Computed values

Be2Zn5Hg3Te10 (Pm); WC (remark: doubtful: it includes the strain energy of another functional's geometry); mixing enthalpy with respect to R3m BeZn4Te5 and R3m BeHg4Te5 6.846 meV per atom
NbMoRu6 intermetallic (P4/mmm), Zr_Nb defect, 1 out of 4; HSE06; electronic DOS in a window of about ±0.4 eV centered on the Fermi energy 0.836 states/eV per atom